HfTiInAl (space group I4/mmm, No. 139) | vdW-DF2 | longitudinal wave velocity of the polycrystalline aggregate 4.443 km/s | vt (polycrystal) 2.436 km/s | Debye characteristic temperature from elastic data 297.8 K
In3Ga5Al2P6As4 (space group C2, No. 5) | PET-OMAD-S (machine-learned potential) | longitudinal wave velocity of the polycrystalline aggregate 5.058 km/s | vt (polycrystal) 2.792 km/s | Debye characteristic temperature from elastic data 327.1 K
rock-salt ScP | PET-OMat-S (machine-learned potential) | longitudinal wave velocity of the polycrystalline aggregate 7.109 km/s | vt (polycrystal) 4.197 km/s | Debye characteristic temperature from elastic data 520.4 K
Rb3TeF (space group Pm-3m, No. 221) | PET-MAD-S 1.6+D3(BJ) (machine-learned potential) | longitudinal wave velocity of the polycrystalline aggregate 3.109 km/s | vt (polycrystal) 1.796 km/s | Debye characteristic temperature from elastic data 185.8 K
Ti6V6Mn2Cu (space group Fmmm, No. 69) | GGA-PBEsol | longitudinal wave velocity of the polycrystalline aggregate 6.077 km/s | vt (polycrystal) 2.821 km/s | Debye characteristic temperature from elastic data 395.5 K
TiMnFeAl (space group F-43m, No. 216) | MACE-MPA-0 (machine-learned potential) | longitudinal wave velocity of the polycrystalline aggregate 6.787 km/s | vt (polycrystal) 3.977 km/s | Debye characteristic temperature from elastic data 562.7 K
Sc2Co4MgZn (space group Amm2, No. 38) | GGA-PBEsol | longitudinal wave velocity of the polycrystalline aggregate 5.781 km/s | vt (polycrystal) 3.098 km/s | Debye characteristic temperature from elastic data 435.8 K
In2Al2PSbAs2 (space group Cmm2) | r2SCAN meta-GGA | longitudinal wave velocity of the polycrystalline aggregate 4.880 km/s | vt (polycrystal) 2.728 km/s | Debye characteristic temperature from elastic data 303.7 K